Simulation summary

Ho-doped polar orthorhombic Hf0.5Zr0.5O2 (Pca2₁) with Ho on 18.8% of cation sites and charge-compensating vacancies on 4.69% of O sites, stress-free, one quasi-random Hf13Zr13Ho6O61 cell
functional: r2SCAN
remark: not checked against measurements; the polar phase is strongly distorted; a more distorted form of the stress-free polar phase is lower
lattice constant a: 5.252 angstrom
b-axis lattice constant: 5.137 angstrom
c lattice parameter: 5.147 angstrom